First-principles data

Formula, Space group, System, Theory, Remark, Energy of substitution [eV]
Ga5PAs4, No. 8, "Ge dopant on an As site (site 1 of 4), 1 in 20", DFT-PBEsol, doubtful, 1.08